H interstitial at the (111) coherent twin boundary in cubic Al in #225 was studied in RPBE on rescaled r2SCAN geometries (VASP) (remark: not checked against measurements), where its segregation energy (on the lowest site in the fault, negative if bound) equals -0.032 eV.